DFT results

With LDA, we obtain for Y2Se3 [P-3m1] a V/N of 25 Å^3/atom.